{"compound": "MgLaRu", "space_group": "P-62m", "system": "(10-10) surface, 6.3 Å film", "method": "HSE06", "remark": "doubtful: it includes the strain energy of another functional's geometry", "surface energy σ [J m-2]": 0.80}